Computed values

CdInPS (#160)
functional: HSE06 with spin-orbit coupling where it matters, averaged at 300 K, over all directions
HSE06 mean hole effective mass m_h*: 0.52 m_e

GaGeSe (#166)
functional: HSE06 with spin-orbit coupling where it matters, averaged at 300 K, over all directions
HSE06 mean hole effective mass m_h*: 0.28 m_e

In2SnS4 (C2/m)
functional: HSE06 with spin-orbit coupling where it matters, averaged at 300 K, over all directions
HSE06 mean hole effective mass m_h*: 0.37 m_e

AgZnInSe3 (silver zinc indium selenide) (#20), carriers: both
functional: HSE06 with spin-orbit coupling where it matters, averaged at 300 K, over all directions
HSE06 mean hole effective mass m_h*: 0.67 m_e

Mg2HgZnSe4 (magnesium mercury zinc selenide) (#121)
functional: HSE06 with spin-orbit coupling where it matters, averaged at 300 K, over all directions
HSE06 mean hole effective mass m_h*: 0.93 m_e

CuAu-ordered GaAlAs2
functional: HSE06 with spin-orbit coupling where it matters, averaged at 300 K, over all directions
HSE06 mean hole effective mass m_h*: 0.47 m_e

CuCdGaS3 (Cm)
functional: HSE06 with spin-orbit coupling where it matters, averaged at 300 K, over all directions
HSE06 mean hole effective mass m_h*: 0.69 m_e

wurtzite-stannite Cu2CdGeS4
functional: HSE06 with spin-orbit coupling where it matters, averaged at 300 K, over all directions
HSE06 mean hole effective mass m_h*: 0.96 m_e

CuGa2AsTe2 (#119)
functional: HSE06 with spin-orbit coupling where it matters, averaged at 300 K, over all directions
HSE06 mean hole effective mass m_h*: 0.35 m_e

Ba3OsN3 (barium osmium nitride) (#176), carriers: holes
functional: HSE06 with spin-orbit coupling where it matters, averaged at 300 K, over all directions
remark: without spin-orbit coupling
HSE06 mean hole effective mass m_h*: 1.46 m_e

Cu2HgSnTe3S (Cm)
functional: HSE06 with spin-orbit coupling where it matters, averaged at 300 K, over all directions
HSE06 mean hole effective mass m_h*: 0.41 m_e

β-LuBO3, carriers: holes
functional: HSE06 with spin-orbit coupling where it matters, averaged at 300 K, over all directions
HSE06 mean hole effective mass m_h*: 1.66 m_e

rock-salt SrTe (Fm-3m)
functional: HSE06 with spin-orbit coupling where it matters, averaged at 300 K, over all directions
HSE06 mean hole effective mass m_h*: 0.52 m_e

Ag2HgGeSe2S2 (#7), carriers: holes
functional: HSE06 with spin-orbit coupling where it matters, averaged at 300 K, over all directions
HSE06 mean hole effective mass m_h*: 1.06 m_e

ZnInPSe (#160)
functional: HSE06 with spin-orbit coupling where it matters, averaged at 300 K, over all directions
HSE06 mean hole effective mass m_h*: 0.51 m_e

Ga5As3Te3 (Cm), carriers: holes
functional: HSE06 with spin-orbit coupling where it matters, averaged at 300 K, over all directions
HSE06 mean hole effective mass m_h*: 0.29 m_e

Ag3AsS4 (Pmn21)
functional: HSE06 with spin-orbit coupling where it matters, averaged at 300 K, over all directions
HSE06 mean hole effective mass m_h*: 1.60 m_e

PtAsP (P213)
functional: HSE06 with spin-orbit coupling where it matters, averaged at 300 K, over all directions
HSE06 mean hole effective mass m_h*: 0.22 m_e

CuZn2GaS4 (copper zinc gallium sulfide) (#121)
functional: HSE06 with spin-orbit coupling where it matters, averaged at 300 K, over all directions
HSE06 mean hole effective mass m_h*: 0.94 m_e

Ga4Al2O9 (gallium aluminum oxide) (#165), carriers: holes
functional: HSE06 with spin-orbit coupling where it matters, averaged at 300 K, over all directions
HSE06 mean hole effective mass m_h*: 2.20 m_e

ZnTe (zinc telluride)
functional: HSE06 with spin-orbit coupling where it matters, averaged at 300 K, over all directions
HSE06 mean hole effective mass m_h*: 0.47 m_e
experiment: hole mass = 0.65 m_e (298 K)

CuHg2BSe4 (#82)
functional: HSE06 with spin-orbit coupling where it matters, averaged at 300 K, over all directions
HSE06 mean hole effective mass m_h*: 0.64 m_e

ZnAu2SnTeS3 (#8)
functional: HSE06 with spin-orbit coupling where it matters, averaged at 300 K, over all directions
HSE06 mean hole effective mass m_h*: 0.86 m_e

BaAs2P (C2/m), carriers: holes
functional: HSE06 with spin-orbit coupling where it matters, averaged at 300 K, over all directions
HSE06 mean hole effective mass m_h*: 0.29 m_e

Cu2ZnSiTe2Se2 (#5), carriers: holes
functional: HSE06 with spin-orbit coupling where it matters, averaged at 300 K, over all directions
HSE06 mean hole effective mass m_h*: 0.41 m_e

SrMg2Ga2N4 (strontium magnesium gallium nitride) (#83), carriers: holes
functional: HSE06 with spin-orbit coupling where it matters, averaged at 300 K, over all directions
HSE06 mean hole effective mass m_h*: 1.79 m_e

Zn2SnGeP4 (#82)
functional: HSE06 with spin-orbit coupling where it matters, averaged at 300 K, over all directions
HSE06 mean hole effective mass m_h*: 0.51 m_e

CuZn2AlSe4 (copper zinc aluminum selenide) (#121)
functional: HSE06 with spin-orbit coupling where it matters, averaged at 300 K, over all directions
HSE06 mean hole effective mass m_h*: 0.80 m_e

ZnAl2GeN4 (Pmn21)
functional: HSE06 with spin-orbit coupling where it matters, averaged at 300 K, over all directions
HSE06 mean hole effective mass m_h*: 1.76 m_e

AgZn2AlS4 (silver zinc aluminum sulfide) (#121)
functional: HSE06 with spin-orbit coupling where it matters, averaged at 300 K, over all directions
HSE06 mean hole effective mass m_h*: 1.47 m_e

kesterite AgCuZnSnSe4
functional: HSE06 with spin-orbit coupling where it matters, averaged at 300 K, over all directions
HSE06 mean hole effective mass m_h*: 0.74 m_e

Cu2CdSnTe3S (Cm)
functional: HSE06 with spin-orbit coupling where it matters, averaged at 300 K, over all directions
HSE06 mean hole effective mass m_h*: 0.50 m_e